DFT results

Task: estimate the r²SCAN result for Sc₆Co₃AsP₂ (C2) (pressurized to 10 GPa).
Answer: calculated Eg 0.00 eV

Q: What does DD-RSH-CAM give for Ca₂ZnSeO₆ (R3) (cell parameters taken from Ca₂ZnWO₆)?
A: The calculated Eg is 3.67 eV.

Task: estimate the HSE06 result for Nb2SSeTe2 (P3m1) (P3m1 order with 0% unlike pairs).
Answer: calculated Eg 0.00 eV

Task: estimate the mTASK result for Sn2Zn2SeTe3 (P3m1).
Answer: calculated Eg 1.23 eV

Task: estimate the r²SCAN result for Co₆BGa₂ (P-62m) (FM state).
Answer: calculated Eg 0.00 eV

Task: estimate the HSE06 result for Au₃Cu (Pmmn) ((001) plane strained biaxially by -1.6%).
Answer: calculated Eg 0.00 eV
Experimentally, unstrained Au3Cu (ordered L1_2, Pm-3m) has a band gap of 0 eV (metallic, no gap).

Q: What does HSE06 give for La₄PdO₇ (C2/m) (under uniaxial strain of -4.5% in the [100] direction, other dimensions fixed)?
A: The calculated Eg is 2.19 eV.

Task: estimate the PBEsol+SOC result for RuPt₃ (Pm-3m).
Answer: calculated Eg 0.00 eV

Task: estimate the r²SCAN result for MnTiVSe4 (Cm) (spins parallel).
Answer: calculated Eg 0.00 eV

Q: What does HSE12s give for Mg₄In₃Sn (P4/mmm)?
A: The calculated Eg is 0.00 eV.

Task: estimate the HSE06@PBE result for a sheet of In₃GaTe₄ (+1.5% uniaxial strain along the shortest lattice vector, other dimensions fixed).
Answer: calculated Eg 1.77 eV

Task: estimate the rev-vdW-DF2 result for BiVSe₄ (C2/m) (cell parameters taken from BiTaSe₄).
Answer: calculated Eg 0.00 eV